Computed values

Within transition-state theory on HSE06-D3(BJ)//r2SCAN+rVV10, the reaction Hf(NEtMe)4 → Hf(NEtMe)3* + NEtMe* (with further changes of bonds; Hf(NEtMe)4 = tetrakis(ethylmethylamido)hafnium) on hydroxylated wurtzite ZnO(0001), with 5.6 bridging OH per nm² (1.08 nm² cell, gas at 10 Pa) (remark: r2SCAN+rVV10 missed its lab check on sticking probabilities; crowded by its periodic images; includes a rearrangement of the surface; the polar slab has an unscreened field) is found to have a log10 of the first-order rate constant for reaction of the adsorbed species, in s⁻¹, at 250 °C of 7.1. The reaction O-H* + Hf(MeCp)2Me(OMe) → O-Hf(MeCp)2Me* + MeOH (Hf(MeCp)2Me(OMe) = methoxo(methyl)bis(methylcyclopentadienyl)hafnium) on O-terminated TiN(111) with 1 ML O on the sites of the next N layer and H on 1/3 of the O atoms (1.62 nm² cell, gas at 10 Pa) was studied in transition-state theory on optB88-vdW//r2SCAN+rVV10 (remark: r2SCAN+rVV10 missed its lab check on sticking probabilities; the saddle may be that of another motion; with estimated vibrations), where its log10 of the first-order rate constant for reaction of the adsorbed species, in s⁻¹, at 250 °C equals -5.1. The reaction O-H* + Ru(EtCp)(dmpd) → O-Ru(dmpd)* + EtCpH (Ru(EtCp)(dmpd) = (2,4-dimethylpentadienyl)(ethylcyclopentadienyl)ruthenium) on amorphous WO3 with 4.1 OH per nm² (a model of tungsten's native oxide) (1.46 nm² cell, gas at 10 Pa) was studied in transition-state theory on optB88-vdW//r2SCAN+rVV10 (remark: r2SCAN+rVV10 missed its lab check on sticking probabilities; one patch of a glass that a learned potential made), where its log10 of the first-order rate constant for reaction of the adsorbed species, in s⁻¹, at 250 °C equals 6.8. The reaction O-H* + HfCl4 → O-HfCl3* + HCl at a full inhibitor layer of (dimethylamino)trimethylsilane (bound by SiMe3(NMe2) + H* → SiC3H9* + C2H7N; 3.0 per nm²) on hydroxylated monoclinic ZrO2(-111), with 4.5 bridging OH per nm² (1.33 nm² cell, gas at 10 Pa) was studied in transition-state theory on HSE06-D3(BJ)//r2SCAN+rVV10 (remark: not checked against measurements; from a constrained structure, not a true saddle; the top may be a constrained point on the way into the layer; with estimated vibrations), where its log10 of the first-order rate constant for reaction of the adsorbed species, in s⁻¹, at 250 °C equals -2.3. Within transition-state theory on optB88-vdW//r2SCAN+rVV10, the reaction [C2H3O2]* + MoO2(acac)2 → acac* + [C2H3O2]MoO2(acac)* (MoO2(acac)2 = bis(acetylacetonato)dioxomolybdenum) at a full inhibitor layer of acetic acid (bound by AcOH + OH* → C2H3O2* + H2O; 5.4 per nm²) on a-Al2O3 slab with 7.2 surface OH per nm² (1.11 nm² cell, gas at 10 Pa) (remark: not checked against measurements; a higher saddle may lie on the way; crowded by its periodic images; from a constrained structure, not a true saddle; one patch of a glass that a learned potential made; the reference layer relaxed to a lower form; the slab has a lower form; with estimated vibrations) is found to have a log10 of the first-order rate constant for reaction of the adsorbed species, in s⁻¹, at 250 °C of -16.6. Within transition-state theory on optB88-vdW//r2SCAN+rVV10, the reaction [C4H9S]* + HfCp(NMe2)3 → NMe2* + [C4H9S]Hf(C5H5)(NMe2)2 (HfCp(NMe2)3 = (cyclopentadienyl)tris(dimethylamido)hafnium) at a full inhibitor layer of butanethiol (bound by BuSH → C4H9S* + ½ H2; 6.1 per nm²), less one molecule per cell, on W(110) (clean surface) (1.48 nm² cell, gas at 10 Pa) (remark: not checked against measurements; from a constrained structure, not a true saddle; the reference layer relaxed to a lower form; with estimated vibrations) is found to have a log10 of the first-order rate constant for reaction of the adsorbed species, in s⁻¹, at 250 °C of -69.6. The reaction Hf(MeCp)2Me(OMe) → Hf(MeCp)2Me* + OMe* (Hf(MeCp)2Me(OMe) = methoxo(methyl)bis(methylcyclopentadienyl)hafnium) on Ru(0001)-(2×2)-O (0.25 ML, hcp sites) (1.01 nm² cell, gas at 10 Pa) was studied in transition-state theory on rev-vdW-DF2//r2SCAN+rVV10 (remark: this method missed its lab check on sticking probabilities; a lower path may exist; crowded by its periodic images; with estimated vibrations), where its log10 of the first-order rate constant for reaction of the adsorbed species, in s⁻¹, at 250 °C equals 7.4. Within transition-state theory on HSE06-D3(BJ)//r2SCAN+rVV10, the reaction O-H* + Hf(MeCp)2Me2 → O-Hf(MeCp)Me2* + MeCpH (Hf(MeCp)2Me2 = dimethylbis(methylcyclopentadienyl)hafnium) at a full inhibitor layer of acetylacetone (enol) (bound by Hacac + OH* → C5H7O2* + H2O; 3.3 per nm²), less one molecule per cell, on a-HfO2 slab with 6.7 surface OH per nm² (1.19 nm² cell, gas at 10 Pa) (remark: not checked against measurements; from a constrained structure, not a true saddle; one patch of a glass that a learned potential made; with estimated vibrations) is found to have a log10 of the first-order rate constant for reaction of the adsorbed species, in s⁻¹, at 250 °C of -26.2. The reaction Mo(cht)(CO)2* + H2 → Mo(cht)(CO)(H2)* + CO on AlN(0001), with NH2 on three in four of the top Al atoms and NH3 on the rest, carrying the product of Mo(cht)(CO)3 → Mo(cht)(CO)2* + CO (1.00 nm² cell, gas at 10 Pa) was studied in transition-state theory on HSE06-D3(BJ)//r2SCAN+rVV10 (remark: not checked against measurements; the ligand could probably leave far faster unaided; the polar slab has an unscreened field; with estimated vibrations), where its log10 of the first-order rate constant for reaction of the adsorbed species, in s⁻¹, at 250 °C equals -7.4. Within transition-state theory on optB88-vdW//r2SCAN+rVV10, the reaction [C4H9S]* + ZnEt2 → Et* + [C4H9S]ZnEt (ZnEt2 = diethylzinc) at a full inhibitor layer of butanethiol (bound by BuSH → C4H9S* + ½ H2; 5.9 per nm²) on Mo(110) (clean surface) (1.54 nm² cell, gas at 10 Pa) (remark: not checked against measurements; from a constrained structure, not a true saddle; the products lie above the transition state; the top may be a constrained point on the way into the layer; with estimated vibrations) is found to have a log10 of the first-order rate constant for reaction of the adsorbed species, in s⁻¹, at 250 °C of -12.7. The reaction HfCp2Me2 → C12H15Hf* + H* (by C-H scission; HfCp2Me2 = bis(cyclopentadienyl)dimethylhafnium) on Cu(111) (clean surface) (0.88 nm² cell, gas at 10 Pa) was studied in transition-state theory on optB88-vdW//r2SCAN+rVV10 (remark: r2SCAN+rVV10 missed its lab check on sticking probabilities), where its log10 of the first-order rate constant for reaction of the adsorbed species, in s⁻¹, at 250 °C equals 1.2, its log10(k_−1/s⁻¹) for the reverse step at 250 °C equals 5.3 and its log10 of the reactive uptake coefficient at 250 °C equals -8.5. The reaction Ru(tmm)(CO)3 → Ru(tmm)(CO)2* + CO (Ru(tmm)(CO)3 = tricarbonyl(trimethylenemethane)ruthenium) at a full inhibitor layer of (dimethylamino)trimethylsilane (bound by SiMe3(NMe2) → SiC3H9* + C2H6N*; 0.7 per nm²) on dried amorphous SiO2, with strained, exposed Si and 1.4 free OH per nm² (1.45 nm² cell, gas at 10 Pa) was studied in transition-state theory on ωB97M-V//r2SCAN+rVV10 (remark: not checked against measurements; one patch of a glass that a learned potential made; the slab has a lower form; with estimated vibrations), where its log10 of the first-order rate constant for reaction of the adsorbed species, in s⁻¹, at 250 °C equals -1.3. Within transition-state theory on rev-vdW-DF2//r2SCAN+rVV10, the reaction O-[C3H9Si]* + Ru(EtCp)2 → O-Ru(EtCp)* + [C3H9Si]EtCp (Ru(EtCp)2 = bis(ethylcyclopentadienyl)ruthenium) at a full inhibitor layer of (dimethylamino)trimethylsilane (bound by SiMe3(NMe2) + H* → SiC3H9* + C2H7N; 2.3 per nm²) on hydroxylated rutile SnO2(110), with 4.7 terminal OH and 4.7 bridging OH per nm² (1.29 nm² cell, gas at 10 Pa) (remark: not checked against measurements; from a constrained structure, not a true saddle; sensitive to the slab's thickness; with estimated vibrations) is found to have a log10 of the first-order rate constant for reaction of the adsorbed species, in s⁻¹, at 250 °C of -39.9. Within transition-state theory on HSE06-D3(BJ)//r2SCAN+rVV10, the reaction Ru(EtCp)2 → Ru(EtCp)* + EtCp* (with further changes of bonds, opening one of the surface's Si-Ge bonds; Ru(EtCp)2 = bis(ethylcyclopentadienyl)ruthenium) on Si0.5Ge0.5(100) with Si-OH and Ge-H on every dimer, zigzagging between the two sides of the row (1.22 nm² cell, gas at 10 Pa) (remark: r2SCAN+rVV10 missed its lab check on sticking probabilities; a higher saddle may lie on the way; one random arrangement of the alloy; with estimated vibrations) is found to have a log10 of the first-order rate constant for reaction of the adsorbed species, in s⁻¹, at 250 °C of -22.1. Within transition-state theory on optB88-vdW//r2SCAN+rVV10, the reaction Ru(tmm)(CO)3 → Ru(tmm)(CO)2* + CO (Ru(tmm)(CO)3 = tricarbonyl(trimethylenemethane)ruthenium) at a full inhibitor layer of butylphosphonic acid (bound by BuPO3H2 + OH* → PC4H10O3* + H2O; 3.4 per nm²) on amorphous MoO3 with an OH density of 4.1 nm⁻², as a model of native Mo oxide (1.46 nm² cell, gas at 10 Pa) (remark: not checked against measurements; from a constrained structure, not a true saddle; one patch of a glass that a learned potential made; with estimated vibrations) is found to have a log10 of the first-order rate constant for reaction of the adsorbed species, in s⁻¹, at 250 °C of -7.3. Within transition-state theory on rev-vdW-DF2//r2SCAN+rVV10, the reaction [C5H7O2]* + CoCp(CO)2 → [C5H7O2]Co(C5H5)(CO)* + CO (CoCp(CO)2 = dicarbonyl(cyclopentadienyl)cobalt) at a full inhibitor layer of acetylacetone (enol) (bound by Hacac → C5H7O2* + ½ H2; 2.7 per nm²), less one molecule per cell, on Co(0001) (clean surface) (1.47 nm² cell, gas at 10 Pa) (remark: not checked against measurements; from a constrained structure, not a true saddle; with estimated vibrations) is found to have a log10 of the first-order rate constant for reaction of the adsorbed species, in s⁻¹, at 250 °C of 1.0. Within transition-state theory on rev-vdW-DF2//r2SCAN+rVV10, the reaction Ge-H* + MoF6 → Ge-MoF5* + HF on germanium (100) surface, 2×1 dimer reconstruction, with one hydrogen atom on each dimer atom (1.28 nm² cell, gas at 10 Pa) (remark: this method missed its lab check on sticking probabilities; an electron probably moves on adsorption; the path was followed in a higher electronic state; with estimated vibrations) is found to have a log10 of the first-order rate constant for reaction of the adsorbed species, in s⁻¹, at 250 °C of -3.2. The reaction Ru(C5H5)(CO)2* + H2 → RuH(CO)2* + CpH on amorphous TiO2, 4.1 OH per nm², after the RuCpEt(CO)2 reaction O-H* + RuCpEt(CO)2 → O-Ru(C5H5)(CO)2* + C2H6 (1.46 nm² cell, gas at 10 Pa) was studied in transition-state theory on HSE06-D3(BJ)//r2SCAN+rVV10 (remark: not checked against measurements; its electronic state is in doubt; one patch of a glass that a learned potential made; with estimated vibrations), where its log10 of the first-order rate constant for reaction of the adsorbed species, in s⁻¹, at 250 °C equals -10.4. Within transition-state theory on optB88-vdW//r2SCAN+rVV10, the reaction Si-H* + Hf(MeCp)2Me(OMe) → Si-Hf(MeCp)2(OMe)* + CH4 (Hf(MeCp)2Me(OMe) = methoxo(methyl)bis(methylcyclopentadienyl)hafnium) on Si(100)-(2×1), with one NH2 and one H on each dimer, and every NH2 on the same side of the row (1.18 nm² cell, gas at 10 Pa) (remark: r2SCAN+rVV10 missed its lab check on sticking probabilities; crowded by its periodic images; with estimated vibrations) is found to have a log10 of the first-order rate constant for reaction of the adsorbed species, in s⁻¹, at 250 °C of -3.1. The reaction C3H9Si* + H2O → C3H10OSi + H* at a full inhibitor layer of (dimethylamino)trimethylsilane (bound by SiMe3(NMe2) + H* → SiC3H9* + C2H7N; 2.5 per nm²) on model ruthenium native oxide, disordered RuO2 on Ru(0001), OH density 3.8 per nm² (1.57 nm² cell, gas at 10 Pa) was studied in transition-state theory on rev-vdW-DF2//r2SCAN+rVV10 (remark: r2SCAN+rVV10 missed its lab check on layers' densities and losses; a higher saddle may lie on the way; a lower path may exist; its electronic state is in doubt; one patch of a glass that a learned potential made; with estimated vibrations), where its log10 of the first-order rate constant for reaction of the adsorbed species, in s⁻¹, at 250 °C equals -4.9. Within transition-state theory on optB88-vdW//r2SCAN+rVV10, the reaction O-[C3H9Si]* + Hf(NMe2)4 → O-Hf(NMe2)3* + [C3H9Si]NMe2 (Hf(NMe2)4 = tetrakis(dimethylamido)hafnium) at a full inhibitor layer of (dimethylamino)trimethylsilane (bound by SiMe3(NMe2) + H* → SiC3H9* + C2H7N; 2.8 per nm²), less one molecule per cell, on wurtzite CoO(0001) with 5.7 bridging OH per nm² (a model of cobalt's native oxide) (1.40 nm² cell, gas at 10 Pa) (remark: not checked against measurements; this method nearly closes the oxide's gap; with estimated vibrations) is found to have a log10 of the first-order rate constant for reaction of the adsorbed species, in s⁻¹, at 250 °C of 5.2. The reaction MoCl5 → MoCl4* + Cl* at a full inhibitor layer of butanethiol (bound by BuSH → C4H9S* + H*; 4.4 per nm²) on bare NiSi(010), in the setting Pnma, whose b is the shortest axis (1.13 nm² cell, gas at 10 Pa) was studied in transition-state theory on rev-vdW-DF2//r2SCAN+rVV10 (remark: not checked against measurements; each molecule is taken to wait as the bound ion; the adsorbed precursor is ionized, so this holds only at about one per cell; the slab has a lower form; with estimated vibrations), where its log10 of the first-order rate constant for reaction of the adsorbed species, in s⁻¹, at 400 °C equals -0.3. Within transition-state theory on HSE06-D3(BJ)//r2SCAN+rVV10, the reaction O-H* + MoO2(acac)2 → O-MoO(OH)(acac)2* (MoO2(acac)2 = bis(acetylacetonato)dioxomolybdenum) on model native oxide of Cu: Cu2O(100), bridging OH coverage 5.6 per nm² (1.43 nm² cell, gas at 10 Pa) (remark: r2SCAN+rVV10 missed its lab check on sticking probabilities; a higher saddle may lie on the way; an unconfirmed saddle; crowded by its periodic images; from a constrained structure, not a true saddle; its electronic state is in doubt; with estimated vibrations) is found to have a log10 of the first-order rate constant for reaction of the adsorbed species, in s⁻¹, at 250 °C of 1.8. The reaction MoCl5 → MoCl4* + Cl* at a full inhibitor layer of aniline (bound by aniline + OH* → C6H6N* + H2O; 3.3 per nm²) on OH-terminated hexagonal La2O3(0001) at a coverage of 10.0 OH nm⁻² (1.20 nm² cell, gas at 10 Pa) was studied in transition-state theory on optB88-vdW//r2SCAN+rVV10 (remark: not checked against measurements; a higher saddle may lie on the way; an unconfirmed saddle; other bonds change too; the adsorbed precursor is ionized, so this holds only at about one per cell; the inhibitors move aside, over an unknown barrier; the slab has a lower form; the surface has many forms, and lower ones may exist; with estimated vibrations), where its log10 of the first-order rate constant for reaction of the adsorbed species, in s⁻¹, at 400 °C equals 5.1.